Calculated properties

Task: estimate the r²SCAN+D3(BJ) result for a carbon substitutional on nitrogen (C$_\text{N}$) (site 3 of 4) in α-germanium nitride (substituted fraction x = 1/16) (remark: doubtful: it includes the strain energy of another functional's geometry).
Answer: substitution energy 2.76 eV

Task: estimate the PBE+D3(BJ) result for BiMg$_{3}$(111) (Pm$\bar{3}$m) (7.9 Å slab) (remark: doubtful: it includes the strain energy of another functional's geometry).
Answer: surface energy 0.69 J/m2